First-principles data

Formula & Symmetry & System & Method & Result \\
\hline
monoclinic Sn₂Si₄GeC & Pm, No. 6 & at 6 GPa & r2SCAN & maximum first-shell bond length around silicon 2.573 angstrom; (V − V0)/V0 -6.139 % \\
orthorhombic LaPdSi₂ & Cmcm, No. 63 & +2.25% biaxial strain in the (001) plane & r2SCAN & maximum first-shell bond length around silicon 2.519 angstrom; out-of-plane strain normal to (001) -1.920 % \\